Calculated properties

rev-vdW-DF2 run on subsurface interstitial H under the Si-terminated MnP-type RhSi(011) surface, axes b < a < c, the most weakly bound atom of an adsorbed layer of 10.1 H atoms/nm² (8 per cell), with the others left on the surface, most stable site 2.15 to 4.3 Å deep (remark: this method missed its lab check on pure metals) finished: energy relative to H on the surface = 1.13 eV
BEEF-vdW on rescaled rev-vdW-DF2 geometries run on H incorporated interstitially just under the mixed Co–Si termination of CoSi₂(110), least tightly bound of 8 adsorbed H per cell (9.9 per nm²), incorporated at its most favorable site 2.15 to 4.3 Å into the slab, with the others kept on the surface (remark: the same calculation in rev-vdW-DF2 missed its lab check on pure metals; reference state: metastable, as a structure with another adatom moved lies lower) finished: energy relative to H on the surface = 1.29 eV